First-principles data

r²SCAN+rVV10 predicts that FeNi3(110) on a BeSe(110) substrate (remark: this method failed a lab check: work of separation) has an ideal work of separation (W_sep) of 1.72 J/m2.

r²SCAN+rVV10 predicts that MgF2(110) on an InVO4(010) substrate has an ideal work of separation (W_sep) of 0.59 J/m2, a smallest cross-interface atomic separation of 2.02 Å and an interface dipole potential of 0.56 eV.

r²SCAN+rVV10 predicts that GeSe(100) on a HgCdTe2(100) [zincblende (110)] substrate has an ideal work of separation (W_sep) of 0.24 J/m2, a smallest cross-interface atomic separation of 3.23 Å and an interface dipole potential of 0.18 eV.

r²SCAN+rVV10 predicts that P-6m2 MoP(10-10) on Pm-3n W(100) has an ideal work of separation (W_sep) of 4.87 J/m2, a smallest cross-interface atomic separation of 2.37 Å and a Φ(MoP) − Φ(W) of 0.28 eV.